| formula | space group | functional | remark | transverse wave speed cT in a polycrystalline solid [km s⁻¹] | Debye temperature from elastic constants [K] |
|---|---|---|---|---|---|
| orthorhombic Sn5Si | Cmc21 | PET-OMat-S (machine-learned potential) | - | 1.947 | 194.2 |
| triclinic ordered LaAl0.25Ga0.75O3 | P-1 | MACE-MPA-0 (machine-learned potential) | - | 3.507 | 509.4 |
| orthorhombic CuPtNi7 | Fmm2 | EAM (force field) | - | 2.678 | 399.5 |
| Sc6Co3AsP2 | C2 | SevenNet-0 (machine-learned potential) | - | 2.341 | 305.7 |
| orthorhombic AgCuSc2Sr2Te6 | Amm2 | PET-OMAD-S (machine-learned potential) | - | 1.769 | 195.3 |
| monoclinic Sc2LuRb3Po6 | C2/m | r2SCAN | - | 1.617 | 159.4 |
| Mn3Fe4 | I4mm | PBEsol | doubtful | 4.003 | 604.7 |
| monoclinic In5Zn2ZrHf3 | Pm | PET-OMat-S (machine-learned potential) | - | 2.249 | 270.4 |
| orthorhombic ordered SrMn2Si1.5Ge0.5 | Amm2 | SevenNet-l3i5 (machine-learned potential) | doubtful: it relaxed to a cell whose proportions differ from the given one's by over 8% | 2.931 | 366.4 |
| ScBi2AlO6 | P21/c | r2SCAN | - | 3.103 | 452.3 |
| monoclinic Sr3Ba3S2Te2Se2 | P2/m | SevenNet-0 (machine-learned potential) | - | 2.071 | 208.8 |
| Y3GaCu4O8 | C2/m | SevenNet-l3i5 (machine-learned potential) | - | 2.554 | 350.7 |
| Ba2Sr3Ca | Amm2 | r2SCAN | - | 1.199 | 103.8 |
| monoclinic Pb2CN2BrCl | Cm | r2SCAN | - | 1.498 | 176.7 |
| tetragonal ordered Mg0.5Cd1.5Sc3Ag | I4mm | MACE-MPA-0 (machine-learned potential) | - | 2.410 | 286.7 |
| monoclinic Bi5Ba2As | Cm | MACE-MPA-0 (machine-learned potential) | - | 1.248 | 124.8 |
| orthorhombic RuIr3O8 | Immm | PBEsol | - | 3.144 | 480.8 |
| cubic Be7MgC4 | P-43m | PET-MAD-S 1.6 (machine-learned potential) | - | 7.414 | 1240 |
| trigonal Ir9Nb2Hf | P-3m1 | r2SCAN | - | 3.249 | 435.3 |
| monoclinic Ni2PtRh4Co | Cm | PET-OMat-S (machine-learned potential) | - | 2.972 | 416.2 |
| tetragonal Al5Ni2Co2Ru | P4mm | PBEsol | - | 3.962 | 575.0 |
| BaPbAl4O8 | Pm | SevenNet-l3i5 (machine-learned potential) | - | 2.887 | 386.7 |
| monoclinic YLa5P2As4 | C2/m | PET-OMat-S (machine-learned potential) | - | 2.626 | 285.4 |
| orthorhombic ordered BeMg0.5Zn2.5S4 | Amm2 | MACE-MPA-0 (machine-learned potential) | - | 3.199 | 399.0 |